Calculated properties

With r2SCAN+rVV10, we obtain for Rb2LaCeSe4 [P2/m] an energy of formation of -2.1 eV/atom.